crystal & symmetry & method & remark & highest zone-center phonon [cm-1] \\
\hline
ordered Sn$_{1.5}$Ge$_{1.5}$C$_{2}$ & R3m, no. 160 & PBEsol & without LO-TO splitting & 864 \\